Computed values

Ta₂Al₃ (space group C2/m) by DFT-r2SCAN => enthalpy of formation -0.27 eV per atom; vs measured: Ta2Al3 (phase not stated): formation enthalpy -94.6 kJ/mol (298 K, Knudsen effusion mass spectrometry)
ordered BaSr₀.₅Ca₀.₅Sb (space group P4̄m2) by optB88-vdW => enthalpy of formation -0.86 eV per atom
Hg₂Zn₄TeSSe₄ (space group C2) by PET-OMat-S+D3(BJ) (machine-learned potential) => enthalpy of formation -0.46 eV per atom
ordered Mg₃In₀.₅Al₀.₅ (space group P4/mmm) by r2SCAN+SOC => enthalpy of formation -0.05 eV per atom
Lu₅In (space group P4/mmm) by vdW-DF2 => enthalpy of formation -0.09 eV per atom
K₂CaSnGeS₄ (space group Cm) by AM05 => enthalpy of formation -1.15 eV per atom
GeSiC (space group P-3m1) by RPA@r2SCAN (remark: doubtful: it includes the strain energy of another functional's geometry) => enthalpy of formation 0.50 eV per atom
Cd₃As₂O₈ (space group P1̄) by DFT-r2SCAN => enthalpy of formation -1.42 eV per atom; vs measured: Cd3As2O8 (phase not stated): formation enthalpy -1934.3 kJ/mol (298.15 K)